crystal & space group & system & functional & remark & ΔE_f [eV atom⁻¹] & experiment \\
\hline
SrMgAu2Si2 & P-3m1, #164 & - & optPBE-vdW & - & -0.5 & - \\
BaSrHfS4 & P2_1/m, #11 & - & DFT-LDA & doubtful: it includes the strain energy of another functional's geometry & -1.9 & - \\
MgLa2Zn & P4/mmm, #123 & - & r²SCAN & - & -0.2 & - \\
MoAl & Pm-3m, #221 & - & MS2 & - & 0.1 & - \\
Y2ZrAg3 & P-3m1 & - & HSE & - & -0.2 & - \\
KNaPb2Br6 & R3 & - & GGA-PBEsol & - & -1.3 & - \\
ScHfTi2C4 & P2/m, #10 & - & DFT-LDA & doubtful: it includes the strain energy of another functional's geometry & -0.8 & - \\
AgAl2S3I & Cm, #8 & - & MACE-MPA-0+D3(BJ) (machine-learned potential) & - & -0.9 & - \\
SnHgTeSe & Cm, #8 & - & PET-MAD-S 1.6 (machine-learned potential) & - & -0.2 & - \\
Ga4AlP4Sb & Imm2, #44 & - & HSE & - & -0.5 & - \\
Li2NbPO6 & R-3 & - & optPBE-vdW & - & -2.4 & - \\
Ti6PtAu & Pm-3 & - & rSCAN & - & -0.5 & - \\
HgPbO3 & R3c, #161 & - & GGA-PBEsol & - & -0.6 & - \\
Li2Mg2AsP & P-4m2, #115 & superlattice with 2/2 periodicity & GGA-PBEsol & - & -0.7 & - \\
cesium monoxide & P4_2/mnm, #136 & - & DFT-LDA & - & -1.2 & Cs2O (R-3m): formation enthalpy = -82.7 kcal/mol (298 K) \\
LaPd2Au & P4/mmm, #123 & - & HSE & - & -0.9 & - \\